DFT results

With r2SCAN+SOC, we obtain for weberite-type La3TaO7 [Cmcm, no. 63] (-3% uniaxial strain along [010], other dimensions held) an elastic strain energy of 7.840 meV atom⁻¹ and a σ (uniaxial, tension positive) of -5.746 GPa.
With EAM (force field), we obtain for Mo4W5 [P-3m1, no. 164] (+4.5% shear strain between [1-100] and [0001]) an elastic strain energy of 14.62 meV atom⁻¹ and a tangential stress of 6.536 GPa.